| Formula | Symmetry | Theory | Remark | Formation energy per atom [eV atom⁻¹] |
|---|---|---|---|---|
| orthorhombic Ca2BiTaO6 | Amm2, No. 38 | DFT-PBEsol | - | -2.50 |
| tetragonal SrRh2SiGe | I4mm, No. 107 | DFT-HSE06 | - | -1.00 |
| tetragonal Ti4CrNi3 | P4/mmm, No. 123 | DFT-r2SCAN | doubtful: it includes the strain energy of another functional's geometry | -0.23 |
| orthorhombic Ca4AgSnN2 | Amm2, No. 38 | DFT-r2SCAN | - | -0.80 |
| rhombohedral Zr2Fe3Ni | R-3m, No. 166 | DFT-r2SCAN | not the ground state | -0.19 |
| orthorhombic ordered YSc0.5In0.5N2 | Fmmm, No. 69 | PET-OMat-S (machine-learned potential) | - | -1.28 |
| La2Rh4PtBi3 | P-4m2 | AM05 | - | -0.49 |
| Pb2MgSnS4 | R-3m | TM | doubtful: it includes the strain energy of another functional's geometry | -0.77 |